Simulation summary

Task: estimate the r²SCAN result for KVBr<sub>5</sub>Cl [#44] (remark: doubtful: the cell and its end members may not have kept one structure).
Answer: formation energy referenced to the F-43m phases of KVCl<sub>6</sub> and KVBr<sub>6</sub> -5.137 meV atom⁻¹

Task: estimate the PBEsol result for MgAgVO<sub>4</sub> [#82].
Answer: incompressibility 54 GPa